Calculated properties

Q: What does MACE-MPA-0 (machine-learned potential) give for YSc2Pd4In (R-3m)?
A: The elastic constant C44 is 20.92 GPa, the Poisson's ratio (Hill average) is 0.367, the longitudinal speed of sound in a polycrystal is 4.032 km/s, the transverse speed of sound in a polycrystal is 1.849 km/s and the elastic Debye temperature is 232.4 K.

Task: estimate the PET-OMat-S (machine-learned potential) result for MgPtSn (P-62m).
Answer: elastic constant C44 39.68 GPa, Poisson's ratio (Hill average) 0.358, longitudinal speed of sound in a polycrystal 3.627 km/s, transverse speed of sound in a polycrystal 1.706 km/s and elastic Debye temperature 212.2 K